Compound; Case; Functional; Remark; Ec − ε(-2/0) [eV]
O_i in low-density a-InGaZnO4 (ρ = 5.24 g/cm³); site whose relaxed q = 0 state is a peroxy group, bonds in Å: first O to Zn 2.11 and In 2.21, second O to Ga 1.90 and In 2.25; DFT-r2SCAN; "a learned potential made the glass; not checked against measurements, and a related check on crystals missed; the RPA puts such levels lower in energy; one site in one model"; 0.85